Computed values

HSE06 hybrid DFT gives the La2RhSe(11-20) surface (R-3m) (6.2 Å thick film) a theoretical band gap of 0.00 eV. r2SCAN+rVV10+SOC predicts that the (100) surface of Pb2Sn2SeTe3 (C2/m) (14.5 Å film) has a theoretical band gap of 0.61 eV. HISS predicts that the Sr2PdAg(110) surface (P4/mmm) (10.6 Å thick film) has a theoretical band gap of 0.00 eV. PBEsol+D3 predicts that the InGa4PAs4(010) surface (Imm2) (6.0 Å thick film) has a theoretical band gap of 0.15 eV.